{"formula": "AgTeCl2F4", "sg": "I4/mmm", "xc": "DFT-r2SCAN", "E_form [eV per atom]": -1.47}
{"formula": "scandium silver telluride (Sc6AgTe2)", "sg": "P-62m", "xc": "DFT-PBEsol", "E_form [eV per atom]": -0.66}